Q: What does a mean-field microkinetic model on rev-vdW-DF2 (worse than guessing on published processes) give for thermal ALD of Ni2Si on Ni-terminated δ-Ni2Si(100) (axes b < a < c) from NiCp(NO), then Si3H8 (doses: 10 Pa for 2 s then 100 Pa for 10 s, with 5 s purges) (remark: this model missed its lab check; the precursor already loosens a ligand as it lands; the model has no sink for the precursor's carbon, so any that stays limits growth; saturation is unsure, as dense layers rebuild the surface; self-limited growth, off the film's composition, with solid Si3N4 favoured)?
A: The net Ni atom uptake per ALD cycle at 100 °C is 1.8 atoms/nm² and the net Si atom uptake per ALD cycle at 100 °C is 3.6 atoms/nm².

Q: What does PBE0-D3(BJ)//ωB97X-D3(BJ) give for gaseous BH(NH3) (name: amminehydridoboron) (remark: not checked against measurements; a ground state's spin is unsure; the ion is at best metastable; a dipole-bound anion wouldn't show in this basis)?
A: The electron affinity (adiabatic, anion in loosely held pieces) is -0.14 eV.

Task: estimate the r2SCAN+rVV10 result for the reaction MoCl5 → MoCl4* + Cl* at a full inhibitor layer of butylphosphonic acid (bound by BuPO3H2 + OH* → PC4H10O3* + H2O; 5.4 per nm²), less one molecule per cell, on amorphous Al2O3 with 7.2 OH/nm² (slab cell with a surface area of 1.11 nm²) (remark: not checked against measurements; a surface atom is drawn up, over an unknown barrier; one patch of a glass that a learned potential made; the reference layer relaxed to a lower form; the slab has a lower form).
Answer: energy of the adsorbed products relative to the separated reactants -1.04 eV

Task: estimate the RPBE//rev-vdW-DF2 result for the elementary step Ta(CH3)3Cl2* + * → Ta(CH3)2Cl2* + CH3* on Al-terminated Al3Ta(110) (remark: this method puts whole depositions too far uphill; an adsorbed state has a lower form, perhaps behind a barrier).
Answer: energy change of the surface reaction, each species adsorbed on its own -1.17 eV

Q: What does r2SCAN molecular dynamics give for one impact of a neutral 5 eV H atom on rearranged form of amorphous SiO2 with F (perpendicular impact on a slab at 0 K, lateral offsets of 0.56 Å from F lying 1.4 Å below the uppermost host atom and 0.92 Å from Si lying 2.3 Å below it, depth negative above that atom) (remark: one trajectory, not a mean; a learned potential made the glass)?
A: The substrate kinetic energy E_k at 0.3 fs is 0.00 eV, the substrate kinetic energy E_k at 2.3 fs is 0.00 eV, the substrate kinetic energy E_k at 4.4 fs is 0.00 eV, the substrate kinetic energy E_k at 6.7 fs is 0.03 eV, the substrate kinetic energy E_k at 8.6 fs is 0.16 eV and the substrate kinetic energy E_k at 10.3 fs is 0.42 eV.

Q: What does scalar-relativistic r2SCAN give for an isolated pair of neutral P and Pt atoms (lowest electronic state found)?
A: The highest occupied orbital eigenvalue ε_H at 0.6 Å is -6.57 eV, the highest occupied orbital eigenvalue ε_H at 0.7 Å is -6.30 eV, the highest occupied orbital eigenvalue ε_H at 0.8 Å is -5.58 eV, the highest occupied orbital eigenvalue ε_H at 0.9 Å is -5.09 eV, the highest occupied orbital eigenvalue ε_H at 1 Å is -5.62 eV and the highest occupied orbital eigenvalue ε_H at 1.1 Å is -5.20 eV.

Task: estimate the transition-state theory on optB88-vdW//r2SCAN+rVV10 result for the reaction [C6H17N2Si]* + Ti(NMe2)4 → NMe2* + [C6H17N2Si]Ti(NMe2)3* (Ti(NMe2)4 = tetrakis(dimethylamido)titanium) at a full inhibitor layer of bis(dimethylamino)dimethylsilane (bound by SiMe2(NMe2)2 → SiC6H17N2* + ½ H2; 1.9 per nm²), less one molecule per cell, on pristine Ru(0001) (1.57 nm² surface unit cell, gas-phase pressure of 10 Pa) (remark: not checked against measurements; from a constrained structure, not a true saddle; the final products' energy is unknown; with estimated vibrations).
Answer: lg(r_net / s⁻¹) per site, competing pathways excluded, T = 150 °C -22.8, lg(r_net / s⁻¹) per site, competing pathways excluded, T = 250 °C -19.5 and lg(r_net / s⁻¹) per site, competing pathways excluded, T = 350 °C -17.5

Task: estimate the r2SCAN with semicore states result for a Zn atom (bonded to 4 O at 1.97 to 2.06 Å) in amorphous In-Ga-Zn oxide (In:Ga:Zn = 3:1:2) (defect-free, quenched sample 5) (remark: such values missed their lab check; a learned potential made the glass; the sign means little, as η is near 1).
Answer: C_Q (e²qQ/h) of ⁶⁷Zn 15.7 MHz